DFT results

RPA@r²SCAN predicts that Hf1 Se4 Zr1 (space group P2/m, monoclinic) has an energy of mixing from ZrSe2 and HfSe2 in the R-3m structure of 10.15 meV/atom.